First-principles data

DFT-HSE06 run on BaCuLaSe3 (P2_1/m, no. 11) finished: average Se nearest-neighbor distance = 2.673 Å
DFT-r2SCAN run on GaLaSeTe (Pm, no. 6), superlattice with a 4 + 4 repeat finished: average Se nearest-neighbor distance = 2.750 Å, average Te nearest-neighbor distance = 2.859 Å